| formula | case | method | remark | result |
|---|---|---|---|---|
| amorphous HfO2 with 6.7 OH per nm² | tris(methylcyclopentadienyl)yttrium adsorbed on a full inhibitor layer of butanethiol (bound by BuSH + OH* → C4H9S* + H2O; 3.3 per nm²), 1.19 nm² cell | transition-state theory on HSE06-D3(BJ)//r2SCAN+rVV10 | not checked against measurements; crowded by its periodic images; one patch of a glass that a learned potential made; with estimated vibrations | Arrhenius E_a for molecular desorption at 250 °C 0.81 eV; 150 °C rate constant for desorption as the intact molecule, as log10(k/s⁻¹) 8.5; 250 °C rate constant for desorption as the intact molecule, as log10(k/s⁻¹) 10.4; 350 °C rate constant for desorption as the intact molecule, as log10(k/s⁻¹) 11.6 |
| non-crystalline SiO2 with 4.1 surface OH groups per square nanometer | dicarbonyl(cyclopentadienyl)cobalt adsorbed on a full inhibitor layer of bis(dimethylamino)dimethylsilane (bound by SiMe2(NMe2)2 + H* → SiC4H12N* + C2H7N; 2.1 per nm²), less one molecule per cell,, lateral cell area 1.45 nm², under 10 Pa of gas | transition-state theory on r2SCAN+rVV10 | not checked against measurements; one patch of a glass that a learned potential made; the reference layer relaxed to a lower form; the slab has a lower form; with estimated vibrations | log10(θ) at adsorption-desorption equilibrium for the intact molecule, 250 °C, reactions ignored -7.6 |